{"formula": "Sn3TeSe3", "sg": "P2_1/m, monoclinic", "case": "neutral Se on the Sn site (next to 4 Se and 2 Te), 28-atom supercell, referenced to the pure elements", "xc": "BEEF-vdW", "remark": "doubtful: it includes the strain energy of another functional's geometry", "defect formation energy [eV]": 1.05}
{"formula": "La4AsTe7", "sg": "P-4m2, tetragonal", "case": "neutral interstitial Te, 24-atom supercell, referenced to the pure elements", "xc": "HSE06 hybrid DFT", "remark": "doubtful: it includes the strain energy of another functional's geometry", "defect formation energy [eV]": 3.46}
{"formula": "Ta15Ru", "sg": "Pm-3m", "case": "neutral O interstitial, 32-atom cell, Ru-rich", "xc": "DFT (PBEsol)", "defect formation energy [eV]": -3.76}
{"formula": "ScZrBi", "sg": "I4/mmm", "case": "neutral Sc vacancy, 30-atom cell, from the pure elements", "xc": "BEEF-vdW", "remark": "doubtful: it includes the strain energy of another functional's geometry", "defect formation energy [eV]": 1.30}